First-principles data

Q: What does r2SCAN molecular dynamics give for the recoil ejection of WH from the surface of H-modified W(110) (21.2 H nm⁻² added to the bare surface) (outward-normal kick to the whole WH group incl. shared ligands, 10 W-W, 3 W-H and 1 H-W bonds to the surface, W 1.21 Å below the highest atom, 0.85 nm² cell, 0 K, single trajectory at 10.95 eV recoil, departing fragment = kicked atoms plus ligands still attached, minus any that broke away)?
A: The force pulling the departing fragment back (at 200.99 fs) is 0.58 eV/Å and the force pulling the departing fragment back (at 295.12 fs) is -0.82 eV/Å.